Calculated properties

| Compound | Case | Method | Remark | Standard Gibbs energy change (ΔG°, 25 °C) [kJ/mol] |
|---|---|---|---|---|
| the aqueous conversion of [In(C6H4O2)2(H2O)2]⁻ (octahedral, singlet, ligand bound by 4 phenolic O) to [In(C6H4O2)(C6H5O2)(OH)(H2O)2]⁻ (octahedral, singlet, ligand bound by 3 phenolic O, protonated at phenolic O) | balanced by liquid water; ligand, in any protonation state: catecholate | ωB97M-V/SMD//B3LYP-D4 with 12 explicit outer waters and a learned potential's vibrations | not checked against measurements; unsure by about 10 kJ/mol | 25.0 |
| aqueous conversion of [Sr(C4H4O6)(H2O)7] (capped square antiprismatic, singlet, ligand bound by 2 carboxyl O, protonated at alcohol O ×2) to [Sr(C4H4O6)(H2O)6] (dodecahedral, singlet, ligand bound by 2 carboxyl O, protonated at alcohol O ×2) | balanced by liquid water; ligand, in any protonation state: L-tartrate | LC-ωPBE-D3(BJ)/SMD//B3LYP-D4 with no outer waters | not checked against measurements | -16.3 |